{"compound": "rhombohedral SrCaS₂", "space_group": "R3̄m", "system": "+3% (101̄0) biaxial strain, out-of-plane dimension fixed", "method": "DD-RSH-CAM", "computed VBM–CBM gap [eV]": 4.14}
{"compound": "Ge2C", "space_group": "I-4m2", "method": "r2SCAN", "mean atomic volume [A^3/atom]": 15.1}
{"compound": "trigonal GaAl₂NP₂", "space_group": "P3m1", "method": "PET-OMAD-S (machine-learned potential)", "lowest q = 0 optical phonon frequency ν_opt (minus sign if imaginary) [cm^-1]": 78.73}
{"compound": "trigonal TiSi₃C₄", "space_group": "P3m1", "method": "LDA", "computed E_g^dir [eV]": 1.286}